Simulation summary

crystal  space group  functional  remark  E_mix (ref. Lu4S4TeSe and La4S4TeSe, both C2/m) [meV atom⁻¹]
triclinic La3LuS4TeSe  P1  SG4  -  19.51
monoclinic La2Lu2S4TeSe  C2  optB88-vdW  doubtful: it includes the strain energy of another functional's geometry  26.31
triclinic LaLu3S4TeSe  P1  r2SCAN+D4+SOC  -  23.89